Calculated properties

At the optB88-vdW//rev-vdW-DF2 level, atomic H adsorbed on Ir(211) precovered with 5.5 O per nm² (1.09 nm² cell) (remark: the same calculation in rev-vdW-DF2 missed its lab check on clean surfaces) shows a formation energy relative to H2(g) of -0.39 eV and an E_ads − E_ads(clean surface), positive if weaker of 0.33 eV.

According to r2SCAN+rVV10//rev-vdW-DF2, SiH3SiH2 on Ni/Si-terminated NiSi(111) with 0.6 iPr-dad nm⁻² preadsorbed (1.54 nm² cell, iPr-dad: 1,4-diisopropyl-1,4-diazabutadiene) (remark: the same calculation in rev-vdW-DF2 missed its lab check on clean surfaces) has a reaction energy of formation from gaseous SiH4 and gaseous H2 of -1.12 eV.

According to r2SCAN, an O vacancy near the interface in HfO2/SiO2/Si(001) (0.8 Å into the amorphous SiO2 from interface 3, the second interface of SiO2 with HfO2, at a site bonded to 2 Hf + 1 Si, Fermi level at the VBM of Si, against O2 molecules) (remark: one site in one model; not converged with the cell's size; not checked against measurements) has a ΔH_f (q = +2) of 6.32 eV.

According to r2SCAN, interstitial H near the interface of amorphous HfO2 on amorphous Al2O3 (1.9 Å into the amorphous Al2O3 from interface 1, bonded to 1 O at charge +1, bonded to 2 Al at charge -1, Fermi level at the VBM of amorphous HfO2, against H2 molecules) (remark: one site in one model; not converged with the cell's size; not checked against measurements) has a ΔH_f (q = -1) of 3.67 eV.